First-principles data

At the optB88-vdW//rev-vdW-DF2 level, the conversion of AlI* + H* to Al* + HI* over the molybdenum (111) surface (remark: the same calculation in rev-vdW-DF2 missed its lab check; only an estimate, as no saddle converged) shows an activation barrier from the separately adsorbed reactants of 2.20 eV.
According to rev-vdW-DF2, the reaction Ru(dmbd)* + O* → Ru* + CH3C(CH2)C(CH2)(CH3)O* on Ru(0001) (dmbd: 2,3-dimethylbutadiene) (remark: this method missed its lab check; the saddle is only one stage's, and another may be higher; DFT didn't follow the whole path) has an activation barrier from the separately adsorbed reactants of 2.61 eV.
At the RPBE//rev-vdW-DF2 level, the reaction IrF6* + H* → IrF5* + HF* on Ir(111) (remark: the saddle is only one stage's, and another may be higher; DFT didn't follow the whole path) shows an activation barrier from the separately adsorbed reactants of 1.21 eV.
At the RPBE//rev-vdW-DF2 level, the reaction cod* + O* → cyclo[CH2CH2CHCHCH2CHCHCH]* + OH* on Rh(111) (cod: 1,5-cyclooctadiene) shows an activation barrier from the separately adsorbed reactants of 1.18 eV.